We ran rev-vdW-DF2//r2SCAN+rVV10 on the reaction GeH2(g) + H* → GeH3* (insertion in a surface bond) at a surface Ge atom next to Si on H-covered Si(001)-2×1 (2.36 nm² cell) (remark: not checked against measurements) and found that its E_ads of the unreacted molecule (negative = bound) is -0.99 eV and its reaction energy from separated reactants to product is -2.12 eV. We ran r2SCAN+rVV10 on the etch step SF6(g) → F (on 1 Ti) + SF5 (on 1 O) (SF6 breaking its S-F bond) on bare anatase TiO2(101) (1.16 nm² supercell) (remark: not checked against measurements) and found that its adsorption energy E_ads prior to reaction, with negative values for exothermic adsorption is -0.36 eV and its reaction energy relative to the separated reactants is -1.31 eV. We ran rev-vdW-DF2//r2SCAN+rVV10 on the reaction Si-H* + SiCl4 → Si-SiCl3* + HCl (ligand exchange on a hydrogen-ended surface) on H-terminated Si(100)-(2×1) with one H per dimer atom (1.18 nm² supercell) (remark: not checked against measurements) and found that its E_ads of the unreacted molecule (negative = bound) is -0.30 eV, its reaction energy ΔE, separated reactants → separated products is 0.35 eV, its product-complex energy relative to the separated reactants (products adsorbed, not yet desorbed) is 0.18 eV and its desorption energy of the volatile product is 0.18 eV. When the reaction Hf-N-H* + Ti(NMe2)4 → Hf-N-Ti(NMe2)3* + HNMe2 (next cycle's ligand exchange; following N-H* + HfCl4 → N-HfCl3* + HCl and then N-HfCl3* + NH3 → N-HfCl2(NH2)* + HCl and then N-HfCl2(NH2)* + NH3 → N-HfCl(NH2)2* + HCl and then N-HfCl(NH2)2* + NH3 → N-Hf(NH2)3* + HCl; the grafted Hf is bonded to one N and two NH2 of the surface) on NH2/NH-terminated β-Si3N4(0001) (6.0 NH2 nm⁻², 6.0 NH nm⁻²) (1.50 nm² supercell) is calculated with RPBE//r2SCAN+rVV10 (remark: not checked against measurements), the E_ads of the unreacted molecule (negative = bound) is 1.20 eV, the reaction energy ΔE, separated reactants → separated products is 0.29 eV, the best-site reaction energy including product desorption, from separated reactants to separated products (best of the sites found) is 0.40 eV, the product-complex energy relative to the separated reactants (products adsorbed, not yet desorbed) is 0.90 eV and the desorption energy of the volatile product is -0.61 eV. When the reaction O-H* + SiMe3(NHSiMe3) → O-SiMe3* + SiMe3(NH2) (first ligand exchange) on SiO2(101) surface (α-cristobalite) bearing 4.9 OH/nm² as single silanols (1.63 nm² supercell) is calculated with RPBE//r2SCAN+rVV10 (remark: not checked against measurements), the E_ads of the unreacted molecule (negative = bound) is 0.26 eV, the reaction energy ΔE, separated reactants → separated products is -0.55 eV, the best-site reaction energy including product desorption, from separated reactants to separated products (best of the sites found) is -0.52 eV, the product-complex energy relative to the separated reactants (products adsorbed, not yet desorbed) is -0.12 eV and the desorption energy of the volatile product is -0.43 eV. We ran ωB97M-V//r2SCAN+rVV10 on the reaction SiCl3CH3(g) → SiCl2CH3* + Cl* (dissociative adsorption) at two neighbouring top atoms (bare Si and bare Si) on otherwise H-covered 4H-SiC(0001) (0.98 nm² cell) (remark: not checked against measurements; a structure isn't fully relaxed; its electronic state is in doubt) and found that its E_ads of the unreacted molecule (negative = bound) is -0.40 eV. When the etch step *Al + *OH + HCl(g) → *Al-Cl + H2O(g) (HCl turning OH into H2O) on amorphous Al2O3 surface with an OH density of 7.2 nm⁻² (1.11 nm² supercell) is calculated with ωB97M-V//r2SCAN+rVV10 (remark: not checked against measurements; one patch of a glass that a learned potential made; other bonds change too; the surface is metastable, as it has a lower form), the adsorption energy E_ads prior to reaction, with negative values for exothermic adsorption is -0.44 eV. When the reaction O-ZnEt* + N2O → O-Zn(OEt)* + N2 (oxidant's insertion; following O-H* + ZnEt2 → O-ZnEt* + C2H6; the grafted Zn is bonded to one O and one OH of the surface) on hydroxylated wurtzite ZnO(0001) surface with a bridging OH density of 5.6 nm⁻² (1.08 nm² supercell) is calculated with rev-vdW-DF2//r2SCAN+rVV10 (remark: not checked against measurements; the polar slab has an unscreened field), the E_ads of the unreacted molecule (negative = bound) is -0.22 eV, the reaction energy ΔE, separated reactants → separated products is -2.50 eV, the product-complex energy relative to the separated reactants (products adsorbed, not yet desorbed) is -2.62 eV and the desorption energy of the volatile product is 0.12 eV.